Calculated properties

Task: estimate the r²SCAN result for the (10-10) surface of LiTl2TiCl6 (R-3) (8.0 Å film).
Answer: average nearest-neighbor distance 2.473 Å, extent of the slab's atomic coordinates along the surface normal 9.687 Å and shortest interatomic distance 2.235 Å

Q: What does r²SCAN give for the (001) surface of ZrTi3Nb3 (P21/m) (14.6 Å film)?
A: The average nearest-neighbor distance is 2.721 Å, the extent of the slab's atomic coordinates along the surface normal is 13.98 Å and the shortest interatomic distance is 2.644 Å.

Q: What does HSE06 give for the (001) surface of CaSnF$_6$ (#225) (film 4.2 angstroms in thickness)?
A: The average nearest-neighbor distance is 2.006 Å, the extent of the slab's atomic coordinates along the surface normal is 3.820 Å and the shortest interatomic distance is 1.910 Å.

Q: What does r²SCAN give for the (001) surface of Zr2Sn (Pnma) (9.1 Å film)?
A: The average nearest-neighbor distance is 2.971 Å, the extent of the slab's atomic coordinates along the surface normal is 7.608 Å and the shortest interatomic distance is 2.917 Å.

Task: estimate the r2SCAN+D3(BJ) result for a free-standing 2D crystal of ordered WSe$_{1.5}$Te$_{0.5}$ (#6) (2 layers thick).
Answer: average nearest-neighbor distance 2.574 Å, distance between the outermost atomic planes 10.51 Å and average interlayer spacing 6.772 Å

Task: estimate the r²SCAN result for the (010) surface of Ag$_2$Cu$_7$Al$_3$ (#44) (film 11.1 angstroms in thickness).
Answer: average nearest-neighbor distance 2.559 Å, extent of the slab's atomic coordinates along the surface normal 9.536 Å and shortest interatomic distance 2.505 Å

Task: estimate the HSE06 result for the (11-20) surface of RbCaCO$_3$F (#187) (film 12.8 angstroms in thickness).
Answer: average nearest-neighbor distance 1.792 Å, extent of the slab's atomic coordinates along the surface normal 12.31 Å and shortest interatomic distance 1.257 Å

Task: estimate the r²SCAN result for the (101) surface of La$_2$Cu$_2$Ga (#127) (film 7.0 angstroms in thickness).
Answer: average nearest-neighbor distance 2.648 Å, extent of the slab's atomic coordinates along the surface normal 6.117 Å and shortest interatomic distance 2.432 Å